First-principles data

## trigonal BaCoAsO6 (No. 149), lattice fixed to that of BaRhAsO6
HSE results
largest spin moment on one atom: 1.897 μB

## BaMnSO (P21/m)
N12-SX results
largest spin moment on one atom: 4.166 μB

## AgNi2AlO4 (I-42m), +2.4% biaxial strain in the (110) plane
HSE03 results
largest spin moment on one atom: 1.736 μB
energy relative to the unstrained cell: -118.6 meV/atom
mean in-plane stress, positive in tension: 0.245 GPa

## cubic Fr2MoCuI6 (No. 225), at a pressure of 0.5 GPa
BEEF-vdW results
remark: not the ground state
largest spin moment on one atom: 2.538 μB

## trigonal LiRuF6 (No. 149), -1.2% (0001) biaxial strain
r²SCAN results
largest spin moment on one atom: 1.831 μB
energy relative to the unstrained cell: 0.753 meV/atom
mean in-plane stress, positive in tension: -0.877 GPa

## tetragonal Rb2MoH4Br2 (No. 139)
HSE results
largest spin moment on one atom: 1.838 μB

## CoO (Cmc21)
HSEsol results
remark: doubtful: it relaxed to a cell whose proportions differ from the given one's by over 8%
largest spin moment on one atom: 2.527 μB
experiment: CoO (Fm-3m): ordered moment 3.8 μB (for Co, bulk)

## tetragonal CsLiMnTe2 (No. 119), +1.6% (001) biaxial strain
WC results
remark: not the ground state
largest spin moment on one atom: 4.353 μB

## rhombohedral Sm6IrO12 (No. 148)
GGA-PBEsol results
remark: doubtful
largest spin moment on one atom: 4.827 μB

## triclinic CoSnCl5F (No. 1)
HSE results
largest spin moment on one atom: 2.675 μB

## monoclinic AgMnAlTe3 (No. 8)
r²SCAN results
remark: not the ground state
largest spin moment on one atom: 4.509 μB

## monoclinic ordered MgScMo0.5W0.5O4 (No. 12), uniaxial [010] strain of +1.5%, laterally clamped
r2SCAN+D3(BJ)-ATM results
remark: not the ground state
largest spin moment on one atom: 1.619 μB

## rhombohedral CsErS2 (No. 166), -1.2% (0001) biaxial strain
LDA+U results
largest spin moment on one atom: 2.918 μB

## LaMnSbO6 (P312), -1% biaxial strain in the (10-10) plane
r²SCAN results
largest spin moment on one atom: 2.638 μB
energy relative to the unstrained cell: 1.940 meV/atom
mean in-plane stress, positive in tension: -2.365 GPa

## trigonal Ca2VI6 (No. 162)
LDA results
largest spin moment on one atom: 2.645 μB

## trigonal InGeCrF6 (No. 143), uniaxial [11-20] strain of +1.5%, laterally clamped
TPSSh results
largest spin moment on one atom: 2.848 μB

## tetragonal Cs2MoOBr5 (No. 107), -3% (001) biaxial strain
GGA-PBEsol results
largest spin moment on one atom: 0.431 μB
energy relative to the unstrained cell: 3.444 meV/atom
mean in-plane stress, positive in tension: -0.618 GPa

## rhombohedral CdNiC2O6 (No. 148), -2% (0001) biaxial strain
sX-LDA results
largest spin moment on one atom: 1.830 μB

## La2Cr2O3Se2 (I4/mmm)
HSE results
remark: not the ground state
largest spin moment on one atom: 3.303 μB

## CdI2-type vanadium diiodide (No. 164)
r2SCAN+D3(BJ) results
largest spin moment on one atom: 2.816 μB

## Mg3NiO4 (Pm-3m), +3% uniaxial strain along [110], other dimensions held
DD-RSH-CAM results
largest spin moment on one atom: 1.824 μB

## VSn3 (I4/mmm)
r²SCAN results
remark: doubtful: differences from other cells or methods may come from unequal k-meshes, smearings or other settings
largest spin moment on one atom: 3.091 μB

## Cs2MoOF5 (I4mm), -2.4% biaxial strain in the (001) plane
r²SCAN results
largest spin moment on one atom: 0.534 μB
energy relative to the unstrained cell: 1.881 meV/atom
mean in-plane stress, positive in tension: -0.603 GPa

## VCl2 (C2/m), +1.5% shear strain between [010] and [001]
HISS results
largest spin moment on one atom: 2.634 μB